Computed values

According to DFT-HSE06, CsCeZn2Br8 in R-3 has a max. abs. magnetic moment per Ce atom (within atomic spheres) of 0.99 μ_B.
At the DFT-HSE06 level, VO(SeO4) in C2/c shows a max. abs. magnetic moment per V atom (within atomic spheres) of 0.80 μ_B.